Calculated properties

compound  system  theory  remark  result
H/Si(100)-(2×1) (two H per dimer, one on each atom)  one impact of a neutral 25 eV He atom, incident along the normal, on a line that passes 1.92 Å from Si 1.2 Å below the top and 0.14 Å from Si 2.5 Å below the top, slab at 0 K, depths below the host's highest atom, negative above it  r2SCAN molecular dynamics  the pseudopotentials make the closest collision's repulsion too low; one trajectory, not a mean  slab KE at t = 12.1 fs 0.45 eV; slab KE at t = 13.1 fs 2.13 eV; slab KE at t = 18.8 fs 8.31 eV; slab KE at t = 23.6 fs 6.37 eV; slab KE at t = 30.8 fs 5.01 eV; slab KE at t = 35.6 fs 4.67 eV
clean Pt(111) surface  one impact of a neutral 6.8 eV Xe atom, incident at 45° from the normal, on a line that passes 1.71 Å from Pt at the top and 0.47 Å from Pt at the top, slab at 0 K, depths below the host's highest atom, negative above it  r2SCAN molecular dynamics  one trajectory, not a mean  slab KE at t = 1.3 fs 0.00 eV; slab KE at t = 24 fs 0.00 eV; slab KE at t = 44.4 fs 0.00 eV; slab KE at t = 64.9 fs 0.00 eV; slab KE at t = 85.6 fs 0.01 eV; slab KE at t = 107.8 fs 0.18 eV